Simulation summary

| compound | symmetry | case | theory | remark | electron effective mass [m₀] | experimental value |
|---|---|---|---|---|---|---|
| TiO2-II | Pbcn, No. 60 | -2% uniaxial strain along [010] | r²SCAN | doubtful | 2.01 | unstrained TiO2 (anatase, I41/amd): electron mass 1 m_e (approximate) |
| tetragonal LiOH | P4/nmm, No. 129 | - | r2SCAN+D3(BJ) | - | 0.69 | - |